Crystal & Symmetry & Functional & Magnetic moment per atom [μB/atom] \\
\hline
Tl2NiI2Cl2 & Fmmm & r2SCAN+U+rVV10 & 0.00 \\
K4Cu3PdF12 & P42/mmc & r2SCAN+U & 0.00 \\
Li2MgPuO4 (lithium magnesium plutonium oxide) & I-4m2 & r2SCAN meta-GGA & 0.50 \\
Sr6ON2F3 & C2/m & r2SCAN meta-GGA & 0.00 \\